{"formula": "Zr6C2N", "sg": "P42/mnm", "case": "(110) facet, 7.7 Å film", "xc": "DFT-HSE06", "theoretical band gap [eV]": 0.00}
{"formula": "Ca5VO6", "sg": "C2/m", "case": "neutral O-site vacancy (site 2 of 2), 36-atom cell", "xc": "r2SCAN+D3(BJ)", "remark": "not the ground state", "net magnetic moment of the simulation cell (spin only) [Bohr magnetons]": 9, "maximum local spin moment [Bohr magnetons]": 2.494}
{"formula": "Ca2Ag3AuSi2S8", "sg": "P2", "xc": "r2SCAN0", "E_onset (α = 10 μm⁻¹) [eV]": 4.352, "reflectance at 589 nm [%]": 16.85, "real refractive index (589 nm)": 2.393, "extinction coefficient k at 589 nm": 0.000, "real refractive index (193 nm)": 2.800, "extinction coefficient k at 193 nm": 1.316}
{"formula": "RhPd2Pt6", "sg": "Immm", "xc": "DFT-r2SCAN", "density of states N(E) averaged over approximately E_F ± 0.4 eV [states/eV per atom]": 1.573, "ΔE_mix vs. I4/mmm RhPt8 and I4/mmm RhPd8 [meV/atom]": -16.82}
{"formula": "SrVO3", "sg": "P21/m", "case": "Bi substituting for V, 1 in 6", "xc": "DFT-HSE06", "theoretical HOMO-LUMO energy gap ΔE_HL [eV]": 1.950, "net magnetic moment of the simulation cell (spin only) [Bohr magnetons]": 4, "maximum local spin moment [Bohr magnetons]": 0.792}
{"formula": "Y3Co2Ni", "sg": "P4/mmm", "case": "(110) facet, 4.7 Å film", "xc": "DFT-PBEsol", "net spin moment [μB per atom]": 0.15}
{"formula": "BaPbAlBiO6", "sg": "F-43m", "xc": "DFT-PBEsol", "highest Gamma-point phonon wavenumber of the calculated cell [1/cm]": 695.7}
{"formula": "La8Au6LiCu", "sg": "Fmm2", "xc": "DFT-r2SCAN", "average bond length from Li to its 9 closest atoms [Å]": 3.147}
{"formula": "Ti2Nb2CN3", "sg": "P4mm", "case": "neutral C-on-N antisite (site 3 of 3), 32-atom cell, from the pure elements", "xc": "DFT-PBEsol", "defect formation enthalpy ΔH_f [eV]": 1.12}
{"formula": "YZrB4", "sg": "P6/mmm", "case": "(11-20) facet, 6.4 Å film", "xc": "DFT-r2SCAN", "surface energy [J m-2]": 2.89}
{"formula": "SrLa2", "sg": "P-3m1", "case": "(10-11) surface, 18.6 Å film", "xc": "DFT-HSE06", "density of states N(E) averaged over approximately E_F ± 0.2 eV [states/eV per atom]": 1.192}
{"formula": "Mg3Y3Au2Al", "sg": "P-62m", "case": "neutral Mg self-interstitial, 27-atom cell", "xc": "DFT-PBEsol", "density of states N(E) averaged over approximately E_F ± 0.4 eV [states/eV per atom]": 0.549}
{"formula": "Sc4RhPt2Zn", "sg": "R-3m", "case": "(10-10) facet, 4.0 Å film", "xc": "DFT-PBEsol", "density of states N(E) averaged over approximately E_F ± 0.2 eV [states/eV per atom]": 0.811}
{"formula": "TiAuAl", "sg": "P63/mmc", "case": "(11-20) surface, 8.8 Å film", "xc": "HSE12s", "E_vac − E_F [eV]": 4.71}
{"formula": "Cr4N", "sg": "Fdd2", "xc": "EV93", "density of states N(E) averaged over approximately E_F ± 0.2 eV [states/eV per atom]": 1.065}
{"formula": "Co2Ag", "sg": "P-3m1", "xc": "SevenNet-0 (machine-learned potential)", "atomic volume [Å3/atom]": 13.4}
{"formula": "BiSF", "sg": "Pnma", "case": "neutral F self-interstitial, 24-atom cell", "xc": "DFT (LDA)", "net magnetic moment of the simulation cell (spin only) [Bohr magnetons]": 1, "maximum local spin moment [Bohr magnetons]": 0.313}
{"formula": "ordered Fe3Al0.5In1.5Si3", "sg": "P1", "xc": "DFT-r2SCAN", "remark": "doubtful: the gap is so narrow that the bands may be inverted", "direction-averaged hole mass m_h (harmonic mean) [mₑ]": 0.514}
{"formula": "barium molybdate (BaMoO4)", "sg": "C2/c", "case": "Ir dopant on a Mo site, 1 in 4", "xc": "DFT-r2SCAN", "net magnetic moment of the simulation cell (spin only) [Bohr magnetons]": 1, "maximum local spin moment [Bohr magnetons]": 0.464, "median optical excitation energy [eV]": 7.779}
{"formula": "Ni3AgAl4", "sg": "R3m", "case": "(11-20) facet, 6.8 Å film", "xc": "DFT-r2SCAN", "remark": "doubtful", "E_vac − E_F [eV]": 4.17}
{"formula": "InGa3Se3S", "sg": "Pm", "case": "sheet, 2 layers", "xc": "HSE06+D3", "theoretical band gap [eV]": 2.41}
{"formula": "V2W", "sg": "P63/mmc", "case": "neutral V vacancy (site 2 of 2), 36-atom cell", "xc": "r2SCAN+D3(BJ)", "density of states N(E) averaged over approximately E_F ± 0.4 eV [states/eV per atom]": 0.762}
{"formula": "ordered LaAs0.2P0.6Sb0.2", "sg": "Cm", "xc": "DFT-PBEsol", "density of states N(E) averaged over approximately E_F ± 0.4 eV [states/eV per atom]": 0.227, "ΔE_mix vs. C2/m La5P4Sb and C2/m La5As4Sb [meV/atom]": 1.793}
{"formula": "Sr3AlGaAs4", "sg": "Cm", "xc": "DFT (LDA)", "remark": "doubtful: it includes the strain energy of another functional's geometry", "ΔE_mix vs. C2/m Sr3Ga2As4 and C2/m Sr3Al2As4 [meV/atom]": 0.936}